Simulation summary

1. Ta7V6 (space group R-3m), (10-11)-oriented surface, 12.9 Å film: HSE electronic DOS in a window of about ±0.2 eV centered on the Fermi energy 0.651 states/eV per atom
2. BaLaSi2 (space group Cmcm), (1 0 0)-oriented surface, 11.4 Å film: PET-MAD-S 1.6 (machine-learned potential) specific surface energy 1.04 J/m²